Computed values

Calculations on t-HfO$_2$ (100) (5.4 Å film) with DFT (PBE) yield a specific surface energy of 1.72 J m⁻². Calculations on TiNbO$_4$ (100) (No. 65) (9.9 Å film) with DFT (PBEsol) yield a specific surface energy of 0.95 J m⁻². Calculations on Y$_2$Sc$_2$InN$_5$ (100) (No. 12) (4.7 Å film) with PET-OMat-S+D3(BJ) (machine-learned potential) yield a specific surface energy of 3.00 J m⁻². Calculations on BiYO$_3$ (11$\bar{2}$0) (No. 156) (7.5 Å film) with PET-MAD-S 1.6 (machine-learned potential) yield a specific surface energy of 0.64 J m⁻².